## YRh3SiB (P-6m2)
r²SCAN results
interband ε2 at 3 eV: 8.7
interband ε2 at 5 eV: 7.8

## MgIrZn2 (Fm-3m)
r²SCAN results
interband ε2 at 0.5 eV: 16
interband ε2 at 0.75 eV: 21
interband ε2 at 1 eV: 27
interband ε2 at 1.25 eV: 21
interband ε2 at 1.5 eV: 12
interband ε2 at 2 eV: 13

## trigonal Ba3Pt4Zn2In2 (P-3m1)
r²SCAN results
interband ε2 at 0.5 eV: 53
interband ε2 at 0.75 eV: 36
interband ε2 at 1 eV: 29
interband ε2 at 1.25 eV: 22
interband ε2 at 1.5 eV: 20
interband ε2 at 2 eV: 17

## hexagonal TaMoIr6 (P-6m2)
r²SCAN results
interband ε2 at 0.5 eV: 59
interband ε2 at 0.75 eV: 35
interband ε2 at 1 eV: 36
interband ε2 at 1.25 eV: 27
interband ε2 at 1.5 eV: 29
interband ε2 at 2 eV: 36

## cubic Ca6BiO8 (Fm-3m)
r²SCAN results
interband ε2 at 3 eV: 1.4
interband ε2 at 5 eV: 1.1

## hexagonal BaNi3Cu2 (P6/mmm)
r²SCAN results
interband ε2 at 0.5 eV: 31
interband ε2 at 0.75 eV: 38
interband ε2 at 1 eV: 42
interband ε2 at 1.25 eV: 31
interband ε2 at 1.5 eV: 25
interband ε2 at 2 eV: 22

## SrCa2MgNi (P4/mmm)
r²SCAN results
interband ε2 at 3 eV: 4.9
interband ε2 at 5 eV: 2.7

## tetragonal Ta4Nb3Pt (P4/mmm)
r²SCAN results
interband ε2 at 0.5 eV: 77
interband ε2 at 0.75 eV: 53
interband ε2 at 1 eV: 42
interband ε2 at 1.25 eV: 38
interband ε2 at 1.5 eV: 34
interband ε2 at 2 eV: 26